First-principles data

When the gas-phase ligand exchange PtF6 + SiCl4 → PtClF5 + SiCl3F is calculated with ωB97X-D3(BJ), the Pt-Cl distance (new bond in the first product) is 2.23 Å, the Pt-Cl Mayer bond order (new bond in the first product) is 0.96, the Hirshfeld charge on the Pt in the first product is 0.91 e, the Si-F distance (new bond in the second product) is 1.58 Å, the Si-F Mayer bond order (new bond in the second product) is 1.18 and the Hirshfeld charge on the Si in the second product is 0.42 e.